Simulation summary

Task: estimate the PBEsol on HSE06 geometries result for interstitial N adjacent to a Ti substitutional on Hf in monoclinic HfO2 in P2_1/c (charge +2, spin 1/2, about C1 symmetry, nucleus: Hf with 7 O at 2.03 to 2.29 Å and 1 N at 2.93 Å, 2.93 Å from the atom with the most spin).
Answer: atomic spin population (Voronoi partitioning) 0.010 electrons